Q: What does r2SCAN give for orthorhombic Ag₄Cd₂SnPbTe₈ (Amm2)?
A: The mixing energy relative to Ag₂CdSnTe₄ and Ag₂CdPbTe₄ in the I-42m structure is 1.003 meV atom⁻¹.